- Al(110) on cubic ZrO2(110), fit 3: r2SCAN+rVV10 shortest distance across the interface 1.84 angstrom, interfacial dipole energy 2.22 eV
- Fm-3m PbSe(100) on P42/mnm ZnF2(100): r2SCAN+rVV10 with HSE06 band edges E_v(PbSe) - E_v(ZnF2) 4.68 eV, E_c(PbSe) - E_c(ZnF2) -1.16 eV
- ThRh3(110) on PdGe(111): r2SCAN+rVV10 interface separation energy 4.00 J/m^2, shortest distance across the interface 2.32 angstrom, contact potential difference Φ(ThRh3) − Φ(PdGe) -0.438 eV
- MoSSe/MoSeTe heterobilayer: HSE06 with r2SCAN's spin-orbit shift calculated bandgap of MoSeTe 1.59 eV, calculated bandgap of MoSSe 1.94 eV
- NiSi(111) on ThGe(100): r2SCAN+rVV10 interface separation energy 2.76 J/m^2, shortest distance across the interface 2.33 angstrom, contact potential difference Φ(NiSi) − Φ(ThGe) 0.624 eV
- I41/amd Mo2N(001) on F-43m TmNiSb(100), fit 3: r2SCAN+rVV10 shortest distance across the interface 2.34 angstrom, interfacial dipole energy 0.0303 eV
- HfMg on amorphous Al2O3: r²SCAN (remark: a learned potential made the glass) metal work function after separation from the dielectric 3.38 eV, unrelaxed work of adhesion 2.08 J/m^2
- Rh(110) on BiAlO3(11-20): r2SCAN+rVV10 (remark: this method failed a lab check: work of separation) interface separation energy 2.35 J/m^2